According to RPBE//rev-vdW-DF2, RuO4 adsorbed on Ru(0001) with a precoverage of 5.9 CH3 nm⁻² (surface cell area 1.02 nm²) (remark: the same calculation in rev-vdW-DF2 missed its lab check on clean surfaces; an adsorbed state may be short-lived; it may split as it lands; a ligand has nearly left the adsorbed molecule) has a change in adsorbate binding energy from the clean surface (positive = weakened, negative = strengthened) of 1.36 eV.